First-principles data

DFT (PBEsol) run on ε-Ti2N (110) surface, 3.5 Å film finished: electronic density of states near the Fermi level (within about 0.2 eV) = 0.846 states/eV per atom
r2SCAN+SOC run on Sc3Ir2Cu (100) surface [Cmmm], 6.8 Å film finished: electronic density of states near the Fermi level (within about 0.2 eV) = 0.632 states/eV per atom
GAM run on Ca3YZr2N6, (010) surface slab, about 10 Å thick ({11-20} on the underlying hexagonal axes), with Cd for the outermost Ca finished: electronic density of states near the Fermi level (within about 0.2 eV) = 0.692 states/eV per atom
HISS run on Ta3Nb4Mn (110) surface [P4/mmm], 9.1 Å film (remark: doubtful: the cells may be in different spin or electronic states, so their differences needn't come from the stated change) finished: electronic density of states near the Fermi level (within about 0.2 eV) = 0.779 states/eV per atom
r2SCAN+rVV10 run on Ni2SnSb (100) surface [Pmmn], 11.9 Å film finished: electronic density of states near the Fermi level (within about 0.2 eV) = 0.564 states/eV per atom
DFT (PBEsol) run on Ti4Al5 (110) surface [I4/mmm], 18.3 Å film finished: electronic density of states near the Fermi level (within about 0.2 eV) = 0.916 states/eV per atom
optB86b-vdW run on Fe3As (10-10) surface [P63/mmc], 13.0 Å film finished: electronic density of states near the Fermi level (within about 0.2 eV) = 0.879 states/eV per atom, spin polarisation of the electronic states near the Fermi level = -10.15 %, highest spin moment of any atom = 2.463 μB
DFT (r2SCAN) run on Nb4Ru [C2/m] finished: electronic density of states near the Fermi level (within about 0.2 eV) = 0.713 states/eV per atom
hybrid DFT (HSE06) run on Ba3Ag5, (110) surface slab, about 9 Å thick, with Sr for the outermost Ba finished: electronic density of states near the Fermi level (within about 0.2 eV) = 0.456 states/eV per atom
DFT (PBEsol) run on La3Ga2Ge4, (001) surface slab, about 8 Å thick (on the ordered crystal's own axes), with Zn for the outermost Ga finished: electronic density of states near the Fermi level (within about 0.2 eV) = 0.427 states/eV per atom
DFT (PBEsol) run on Ba4AsP (101) surface [P4/mmm], 4.4 Å film finished: electronic density of states near the Fermi level (within about 0.2 eV) = 1.907 states/eV per atom
GAM run on Sr3AgIn [Cmcm], (001) surface, 11.3 Å film (remark: doubtful) finished: electronic density of states near the Fermi level (within about 0.2 eV) = 1.033 states/eV per atom
MS1 run on SrMgAu (001) surface [Pnma], 13.4 Å film (remark: doubtful) finished: electronic density of states near the Fermi level (within about 0.2 eV) = 0.619 states/eV per atom
DFT (PBEsol) run on Ba3Cu2O5 [Immm], (010) surface, 8.1 Å film finished: electronic density of states near the Fermi level (within about 0.2 eV) = 0.706 states/eV per atom
DFT (PBEsol) run on Sr6RhSb2, (10-10) surface slab, about 8 Å thick (on the ordered crystal's own axes), with Ba for the outermost Sr finished: electronic density of states near the Fermi level (within about 0.2 eV) = 0.623 states/eV per atom
r2SCAN+D3(BJ)-ATM+SOC run on Nb2Pt (101) surface [I4/mcm], 10.0 Å film finished: electronic density of states near the Fermi level (within about 0.2 eV) = 0.942 states/eV per atom